First-principles data

According to PBE0-D3(BJ), the gas-phase reaction Mo(O)HCl2 → MoOCl + HCl has a magnitude of the transition state's imaginary frequency of 894 cm-1, a Mo-H distance in the transition state (breaking bond) of 2.614 Å, a Mo-Cl distance in the transition state (breaking bond) of 2.412 Å and a Cl-H distance in the transition state (forming bond) of 1.324 Å.

At the a mean-field microkinetic model on optB88-vdW//rev-vdW-DF2 (worse than guessing on published processes) level, thermal atomic layer deposition of CoSi on the Co/Si-terminated (100) surface of CoSi by sequential exposure to Co(tmeda)Cl2 and SiH3N(CH3)2 (doses: 10 Pa for 2 s then 100 Pa for 10 s, with 5 s purges, tmeda: tetramethylethylenediamine) (remark: this model missed its lab check; growth from the precursor alone may be false; the precursor already loosens a ligand as it lands; the model has no sink for the precursor's carbon, so any that stays limits growth; some by-products' volatility is assumed; no growth of CoSi, with solid C favoured; that may be false, as this functional puts deposition too far uphill; not yet steady) shows a net Co growth per cycle (100 °C) of 0.027 atoms/nm² and a net Si growth per cycle (100 °C) of 0.054 atoms/nm².

At the CCSD(T)//ωB97X-D3(BJ) level, the gas-phase dissociative ionization e⁻ + c-C3F6O → C3F5O⁺ (SMILES FC(F)(F)[C]1OC1(F)F) (rearranged) + F + 2 e⁻ (parent molecule: hexafluoropropylene oxide) shows a thermochemical threshold energy at 0 K of 13.40 eV.

At the PBE0-D3(BJ)/SMD//B3LYP-D4 level, the aqueous cleavage of the Si-O bond of Si(CH(CH3)2)(OH)2-OSiH3 (a cluster model of a low-k film or a silane's monolayer) by water (3 further explicit waters, in pure water, associative path) (remark: this method missed its lab check; in ωB97M-V/SMD it lies below a neighboring minimum, so is no barrier from that side) shows a Gibbs energy of the first transition state relative to the separated reactants (Si-O forms and 2 H transfers, 25 °C) of 100.0 kJ/mol and a Gibbs energy of the second transition state relative to the separated reactants (Si-O breaks and H transfer, 25 °C) of 103.0 kJ/mol.

According to PBEsol + Boltzmann transport with a constant relaxation time, rhombohedral Bi2Ge3Te6 (R3m) (r²SCAN geometry) (remark: the same calculation in r2SCAN missed its lab check on Hall coefficients for a constant mean free path; without dispersion, so weakly bound layers or chains may lie too far apart; it has a gap, or nearly one, in some functional, so may be no metal; a component's sign depends on the scattering that is assumed) has an ordinary weak-field Hall coefficient at 295 K (negative if electron-like) (field along a) of -212 ×10⁻¹⁰ m³/C, an ordinary weak-field Hall coefficient at 295 K (negative if electron-like) (field along c) of 1.30 ×10⁻¹⁰ m³/C and an ordinary weak-field Hall coefficient at 295 K (negative if electron-like) (averaged over directions) of -141 ×10⁻¹⁰ m³/C.

At the harmonic transition-state theory on optB88-vdW//rev-vdW-DF2 level, the reaction W(cyclo[CCHCHCHCH])(Cp)* → W(Cp)* + cyclo[CCHCHCHCH]* on W(110) (remark: the same calculation in rev-vdW-DF2 missed its lab check on barriers) shows a log10 of the forward rate constant in s⁻¹ (200 °C) of 3.2, a log10 of the forward rate constant in s⁻¹ (300 °C) of 4.9, a log10 of the forward rate constant in s⁻¹ (400 °C) of 6.1 and a log10 of the backward rate constant in s⁻¹ (300 °C, per site at unit coverages) of 9.7.

At the HSE06 hybrid DFT level, wurtzite ZnO co-doped with Na (8.33% of cation sites) and Al (8.33% of cation sites) (fully relaxed, single Zn40Na4Al4O48 SQS, single domain) (remark: the same calculation in r2SCAN+rVV10 missed its lab check) shows a piezoelectric constant d33 of 11.0 pm/V, a piezoelectric constant d31 of -5.0 pm/V, a piezoelectric constant d15 of -9.5 pm/V and a piezoelectric constant d33,f of a clamped film (along c) of 6.00 pm/V.

According to HSE06 ΔSCF on r²SCAN+rVV10 geometries, a surface Cl atom (bonded to Si; level with the surface's top heavy atom; one of 8 alike) of (2×1)-reconstructed Si(100) surface with each dimer atom capped by one Cl has a core-level Cl 2p3/2 binding energy (from the vacuum level, calibrated to one measured line) of 204.56 eV.

According to PBEsol + Boltzmann transport with a constant relaxation time, hexagonal AuYGe (P63mc) (r²SCAN geometry) (remark: the same calculation in r2SCAN missed its lab check on Hall coefficients for a constant mean free path; the mean Hall coefficient's sign depends on the scattering that is assumed; so anisotropic that a polycrystal's value can lie far from the mean) has an ordinary weak-field Hall coefficient at 295 K (negative if electron-like) (field along a) of 106 ×10⁻¹⁰ m³/C, an ordinary weak-field Hall coefficient at 295 K (negative if electron-like) (field along c) of 113 ×10⁻¹⁰ m³/C and an ordinary weak-field Hall coefficient at 295 K (negative if electron-like) (averaged over directions) of 108 ×10⁻¹⁰ m³/C.

According to DD-r²SCAN, a vacancy of B in cubic BAs (F-43m) (net spin 1 μB at charge -2 and 0 μB at charge -3) (remark: such values missed their lab check) has a vertical emission energy if radiative (electron capture at charge -2) of 0.21 eV, a vertical photoionization energy (electron release from charge -3) of 0.45 eV, a vertical emission energy if radiative (hole capture at charge -3) of 1.43 eV and a vertical photoionization energy (hole release from charge -2) of 1.67 eV.

According to r²SCAN+rVV10, the reaction Si-O + HCl → Si-Cl + H-O of one molecule with one Si-O bond in organosilicate glass (SiCOH) with one methyl group to three Si (modelled as Si30C10O55H30) (at one 1.63 Å bond picked as typical, with the attacked Si bonded to 3 O and 1 C, and the leaving O to 2 Si at an angle of 144° to the bond, in the product) (remark: the glass is a bond-switching model) has a distance from the attacked Si to the leaving O of 3.52 Å, a distance from the attacked Si to the molecule's Cl of 2.08 Å, a distance from the molecule's Cl to the transferred H of 2.43 Å and a distance from the leaving O to the transferred H of 0.96 Å.

At the r²SCAN+rVV10 level, the Ir_n cluster (n = 4) adsorbed on a 1T-phase PtSe2 monolayer (unreacted on the surface) (remark: this method missed its lab check; a much lower form may have been missed; rests on an intact structure that is metastable against reacting with the surface; the program warned about an electronic state) shows an energy of the heaped or upright form less the flat-lying form of -0.89 eV.

At the r2SCAN meta-GGA level, a nearest-neighbor Vac_{O}–H_{i} pair in wurtzite zinc oxide (P63mc) (overall spin moment 0 μB when the defect charge is +3, 1 μB when it is +2, metastable arrangement when it is +3) (remark: one charge is never the lowest (negative U); the pair isn't bound at some charges) shows a mass-weighted displacement ΔQ between the charge states (+3/+2) of 7.73 amu^½ Å and a largest displacement of an atom between the charge states (+3/+2) of 0.72 Å.

At the r2SCAN meta-GGA level, H_i near the a-Al2O3/a-SiO2 interface (d = 5.1 Å from interface 1 into a-SiO2, bonding: 1 O (q = +1), 1 Si (q = -1)) (remark: one site in one model; shallow levels aren't counted; its depth differs with its charge) shows a stable charge with the Fermi level at the VBM of amorphous Al2O3 of 1 e and a stable charge with the Fermi level at the CBM of amorphous Al2O3 of -1 e.

According to ωB97M-V/C-PCM//B3LYP-D4, the aqueous cleavage of the Si-O bond of Si(OH)-O at a corner of the prism Si6O9, on the edge between its two triangles, whose other corners bear H (a cluster model of SiO2) by water (helped by H3PO4) (with 3 extra explicit water molecules and 1 M etchant, via an associative route) (remark: this method missed its lab check) has a Gibbs energy of the reactant complex relative to the separated reactants (25 °C) of 19.5 kJ/mol, a Gibbs energy of the first transition state relative to the separated reactants (Si-O forms, 25 °C) of 62.7 kJ/mol, a Gibbs energy of the first intermediate relative to the separated reactants (adduct, 25 °C) of 47.0 kJ/mol, a Gibbs energy of the second transition state relative to the separated reactants (2 H transfers, 25 °C) of 83.0 kJ/mol, a Gibbs energy of the second intermediate relative to the separated reactants (adduct, 25 °C) of 81.3 kJ/mol and a Gibbs energy of the third transition state relative to the separated reactants (Si-O breaks and 3 H transfers, 25 °C) of 108.6 kJ/mol.

At the r2SCAN meta-GGA level, the point defect N_{i} in cubic purple plague (Fm-3m) (ground-state configuration, N adjacent to 4 Al and 1 Au) shows a Bader charge of N of -2.25 e and a Bader volume of N of 15.7 Å³.

At the DFT (PBEsol) level, anatase TiO2 with 2 Nd for Ti and 1 O vacancy in 12 formula units (lowest arrangement found, stress-free, space group P1, the ideal anatase cell's axes a ≤ b) (remark: not checked against measurements; the anatase cell is partly reconstructed; includes local shifts around the defects) shows a mean polar displacement of Ti along a of 0.027 Å, a mean polar displacement of Ti along b of 0.035 Å, a mean polar displacement of Ti along c of 0.016 Å and an ionic polarization from formal charges of 13.4 μC/cm².

According to DFT (PBEsol), carbon interstitial at the 60-degree dislocation with a 1/2⟨110⟩ Burgers vector in cubic copper (Fm-3m) (b = 1/2⟨110⟩, line direction ⟨110⟩, slip plane (111), defect spacing of 7.6 Å along the line) has a distance from C to its nearest atom (at the core) of 1.9 Å, a Löwdin charge of C (at the core) of -1.39 e, a distance of its best site from the core's centre of 3.3 Å and an excess Voronoi volume of its best site in the clean core of 4.4 %.

At the LAK on r²SCAN geometries level, an O atom (bonded to 4 In; to 3 In without the defect; 2.66 Å from the defect) at an O vacancy holding one H (charge +1; as H on metal; the missing O was bonded to 3 In; nearest metals In at 1.6 Å, In at 2.2 Å, In at 2.4 Å, In at 3.1 Å and In at 3.8 Å) in In2O3 in the amorphous phase (remark: such values missed their lab check; a learned potential made the glass; includes a lasting rearrangement of the glass) shows a quadrupole coupling C_Q of ¹⁷O of 3.92 MHz.

According to r²SCAN ΔSCF, an O atom (neighbours Ga at 1.84 Å (which has 4 O), Ga at 1.93 Å (4 O), Zn at 2.11 Å (5 O), In at 2.39 Å (4 O); 2.43 Å from the defect) at an O vacancy holding one H (charge +1; as H on metal; the missing O was bonded to 3 In and 1 Ga; nearest metals In at 1.9 Å, In at 2.1 Å, Ga at 2.4 Å, In at 2.4 Å and Ga at 3.3 Å) in amorphous InGaZnO4 (remark: not checked against measurements; a learned potential made the glass; includes a lasting rearrangement of the glass; without the cell's charged background, about 0.2 eV higher per unit of positive charge) has a core-level O 1s binding-energy shift (relative to its element's mean in the defect-free film) of 0.52 eV.

At the ωB97M-V//ωB97X-D3(BJ) level, formation of the Se(CF3)⁻ product ion from gas-phase Se(CF3)2⁻ by CF3 loss (remark: not checked against measurements) shows a dissociation energy at 0 K of 0.58 eV.

According to RPBE//rev-vdW-DF2, the reaction CH3NH* → CH3N* + H* on Al/Co-terminated CoAl(110) (remark: not checked against measurements) has a reaction energy (each species adsorbed separately) of -0.67 eV.

At the r²SCAN+rVV10 level, vacancy-compensated Y-doped Pca2₁ ZrO2, Y on 12.5% of cation sites and vacancies on 3.12% of O sites ((001) epitaxial film, +2% biaxial strain, alloy modeled by one Zr28Y4O62 SQS) (remark: a more distorted form of the stress-free polar phase is lower) shows a density of 5.676 g/cm³ and an effective polar phonon frequency of 275 cm-1.

At the ωB97M-V/SMD//B3LYP-D4 with no outer waters level, the aqueous conversion of [Ni(C2H5O7P2)(H2O)4]⁻ (octahedral, triplet, ligand bound by 2 phosphoryl O, protonated at alcohol O and phosphoryl O) to [Ni(C2H5O7P2)(H2O)3]⁻ (octahedral, triplet, ligand bound by 3 phosphoryl O, protonated at alcohol O and phosphoryl O) (balanced by liquid water; ligand, in any protonation state: 1-hydroxyethane-1,1-diphosphonate) (remark: not checked against measurements) shows a standard Gibbs energy change at 25 °C of 4.5 kJ/mol.